Calculations on the reaction chd* → cyclo[CH2CHCHCHCHCH]* + H* on Ru(0001) precovered with 1.3 dmpd per nm² (1.59 nm² cell, chd: 1,3-cyclohexadiene, dmpd: 2,4-dimethylpentadienyl) with RPBE//rev-vdW-DF2 (remark: the clean surface's cell may differ in width) yield a change in apparent activation energy relative to the clean surface, both measured from the gas phase of 0.62 eV.